DFT results

Q: What does r2SCAN meta-GGA give for the (10-10) surface of GdCuO2 (P63/mmc) (ending in CuO2 over 2 Gd)?
A: The occupied surface-state level above the bulk VBM is 0.39 eV, the lowest empty surface level below the bottom of the conduction band is 0.17 eV and the mean tensile surface stress (τ_11 + τ_22)/2 is 0.3 N/m.

Q: What does r2SCAN meta-GGA give for a (1 0 0) slab of Cu5O4(PO4)2 (P-1, triclinic) (O (out of 3 O) termination above O, half a layer of P, 2 O (out of 3 O) and O)?
A: The occupied surface-state level above the bulk VBM is 0.12 eV, the lowest empty surface level below the bottom of the conduction band is 0.15 eV and the mean tensile surface stress (τ_11 + τ_22)/2 is 0.5 N/m.

Task: estimate the r2SCAN meta-GGA result for a (1 0 0) slab of SrSmCuS3 (Pnma, orthorhombic) (S termination above Sm and S) (remark: 4f levels left out).
Answer: occupied surface-state level above the bulk VBM 0.27 eV and mean tensile surface stress (τ_11 + τ_22)/2 -0.1 N/m

Task: estimate the r2SCAN meta-GGA result for a (2 0 1) slab of melilite-type Y2Be2GeO7 (2 O termination above O).
Answer: occupied surface-state level above the bulk VBM 0.47 eV, lowest empty surface level below the bottom of the conduction band 0.56 eV and mean tensile surface stress (τ_11 + τ_22)/2 1.2 N/m

Q: What does r2SCAN+U give for the (110) surface of Ca2MnTa2O8 (C2/c) (ending in CaO over O)?
A: The occupied surface-state level above the bulk VBM is 0.12 eV, the lowest empty surface level below the bottom of the conduction band is 0.38 eV and the mean tensile surface stress (τ_11 + τ_22)/2 is 0.8 N/m.

Task: estimate the r2SCAN+U result for a (1 0 -1) slab of double perovskite Ca2MnWO6 (O termination above O, O and Ca).
Answer: occupied surface-state level above the bulk VBM 0.24 eV and mean tensile surface stress (τ_11 + τ_22)/2 0.5 N/m

Q: What does r2SCAN meta-GGA give for a (2-1-16) slab of LiNbF6 (R-3, rhombohedral) (half a layer of F termination above F, 2 F, LiNb, half a layer of F and F)?
A: The occupied surface-state level above the bulk VBM is 0.37 eV and the mean tensile surface stress (τ_11 + τ_22)/2 is 0.1 N/m.

Q: What does r2SCAN meta-GGA give for a (1 1 1) slab of Ca2BiO4 (Fd-3m, cubic) (half a layer of Ca termination above Bi)?
A: The occupied surface-state level above the bulk VBM is 0.19 eV and the mean tensile surface stress (τ_11 + τ_22)/2 is -0.4 N/m.